Simulation summary

CHGNet 0.3.0 (machine-learned potential) gives orthorhombic Fe<sub>2</sub>MnPd<sub>4</sub>Pt<sub>5</sub> (space group Pmm2, No. 25) (+1% uniaxial strain along [010]) an energy relative to the unstrained cell of 0.228 meV/atom and a uniaxial stress, positive in tension of 0.406 GPa.
PET-OMAD-S (machine-learned potential) gives rhombohedral C<sub>4</sub>Mo<sub>2</sub>TaV (space group R3m, No. 160) (-4.5% biaxial strain in the (10-10) plane, other dimensions held) an energy relative to the unstrained cell of 101.6 meV/atom and a mean in-plane stress, positive in tension of -40.15 GPa.
CHGNet 0.3.0 (machine-learned potential) gives cubic N<sub>4</sub>Si<sub>3</sub> (+0.5% biaxial strain in the (001) plane) an energy relative to the unstrained cell of 0.384 meV/atom and a mean in-plane stress, positive in tension of 1.499 GPa.
DFT-LDA predicts that In2BrI (space group Cm) (+2% biaxial strain in the (001) plane) has an energy relative to the unstrained cell of 2.672 meV/atom and a mean in-plane stress, positive in tension of 0.695 GPa.
r²SCAN predicts that rhombohedral AlCuO<sub>6</sub>Ti<sub>2</sub> (space group R3, No. 146) (-0.75% biaxial strain in the (0001) plane) has an energy relative to the unstrained cell of 1.544 meV/atom and a mean in-plane stress, positive in tension of -3.453 GPa.
MACE-MPA-0 (machine-learned potential) predicts that tetragonal BaCdFP (space group P4/nmm, No. 129) (+3% biaxial strain in the (001) plane) has an energy relative to the unstrained cell of 9.907 meV/atom and a mean in-plane stress, positive in tension of 2.161 GPa.
GGA-PBE gives monoclinic As<sub>3</sub>Ga<sub>4</sub>In<sub>4</sub>P<sub>5</sub> (space group Cm, No. 8) (+0.8% uniaxial strain along [010]) an energy relative to the unstrained cell of 0.427 meV/atom and a uniaxial stress, positive in tension of 0.740 GPa.
revPBE gives a sheet of Ga2TeSe (+3% biaxial strain in its plane) an energy relative to the unstrained cell of 14.06 meV/atom and a mean in-plane stress, positive in tension of 1.838 N/m.
PET-MAD-S 1.6 (machine-learned potential) predicts that orthorhombic GeSi<sub>5</sub> (space group Imm2, No. 44) (+1.2% shear strain between [100] and [001]) has an energy relative to the unstrained cell of 0.753 meV/atom and a shear stress of 0.887 GPa.
GGA-PBE predicts that byströmite (MgO<sub>6</sub>Sb<sub>2</sub>) (+1.5% biaxial strain in the (001) plane) has an energy relative to the unstrained cell of 4.285 meV/atom and a mean in-plane stress, positive in tension of 4.129 GPa.
r²SCAN+rVV10 predicts that rhombohedral Bi<sub>2</sub>GeTe<sub>4</sub> (space group R-3m, No. 166) (-3% biaxial strain in the (0001) plane) has an energy relative to the unstrained cell of 14.90 meV/atom and a mean in-plane stress, positive in tension of -2.534 GPa.
GGA-PBE gives a sheet of GeGaSbTe4 (+3.6% biaxial strain in its plane) an energy relative to the unstrained cell of 16.66 meV/atom and a mean in-plane stress, positive in tension of 3.186 N/m.
GGA-PBEsol gives rhombohedral CoFe<sub>2</sub> (space group R32, No. 155) (-2.25% biaxial strain in the (0001) plane) (remark: doubtful) an energy relative to the unstrained cell of 23.08 meV/atom.
PET-OMat-S (machine-learned potential) gives CuAu-ordered InGaSb2 (space group P-4m2) (+1% uniaxial strain along [110]) an energy relative to the unstrained cell of 0.437 meV/atom and a uniaxial stress, positive in tension of 0.404 GPa.
GFN1-xTB (tight binding) gives monoclinic Mo<sub>3</sub>S<sub>5</sub>Se<sub>3</sub>W (space group Cm, No. 8) (-0.75% biaxial strain in the (100) plane) (remark: doubtful: it relaxed to a cell whose proportions differ from the given one's by over 8%) an energy relative to the unstrained cell of 1.202 meV/atom and a mean in-plane stress, positive in tension of -1.417 GPa.
rVV10 predicts that trigonal Bi<sub>2</sub>GeSb<sub>2</sub>Se<sub>7</sub> (space group P3m1, No. 156) (-1% biaxial strain in the (0001) plane) has an energy relative to the unstrained cell of 1.512 meV/atom and a mean in-plane stress, positive in tension of -0.867 GPa.